First-principles data

formula & symmetry & system & theory & remark & result & measured \\
\hline
KAuF$_4$ & I4/mcm & - & HSE06@PBE & - & calculated energy band gap 4.45 eV & - \\
BaCaFe2O6 & P4/mmm & spins ferromagnetic & RPBE & - & largest single-site spin moment (m$_{max}$) 2.946 μB & - \\
BaSrPb$_2$O$_6$ & Fm-3m & - & LDA & doubtful & isotropic shear modulus μ (Hill approximation) 69.00 GPa; VRH Young's modulus 176.2 GPa; c$_{11}$ 258.6 GPa; c$_{12}$ 67.79 GPa; c$_{44}$ 55.41 GPa; Voigt-Reuss-Hill Poisson ratio ν$_{VRH}$ 0.277 & - \\
CoNiTe$_2$ & R-3m & - & PET-OMat-S (machine-learned potential) & - & mean atomic volume 18.5 Å³/atom & - \\
GeSi$_2$C$_3$ & P6$_3$mc & - & SevenNet-0 (machine-learned potential) & - & E$_f$ -0.04 eV per atom & - \\
Y3Ag2HgMg3 & Amm2 & - & WC & - & DOS within ~0.2 eV of E$_F$ 1.027 states/eV per atom & - \\
rock-salt GeS & Fm-3m & - & rev-vdW-DF2 & - & K$_0$ 64 GPa & GeS (alpha-SnS type, Pnma): bulk modulus = 40.7 GPa \\
KScHf$_2$O$_6$ & Pmm2 & - & PBE & doubtful & hole conductivity effective mass (directional harmonic mean) 1.794 m0 & - \\